Computed values

At the HSE06 level, the point defect Pb(Si) in α-cristobalite SiO₂ (P4₁2₁2, tetragonal) (1 of 8 replaced) (remark: doubtful) shows a calculated widest gap near the Fermi level of 4.392 eV. When undoped SiO2 (phase not stated) is measured, the band gap is 9.0 eV (indirect).